Computed values

formula  space group  functional  effective density of valence states at 300 K [per cm³]  distance to the next valence band of its spin [eV]  distance to the valence top of the other spin [eV]
strontium manganese neptunium oxide (Sr2MnNpO6)  P2_1/c  r2SCAN+U  5e+19  0.00  1.66
yttrium chromium tantalum oxide (YCrTaO6)  P-31c  r2SCAN+U  9.4e+20  0.00  0.84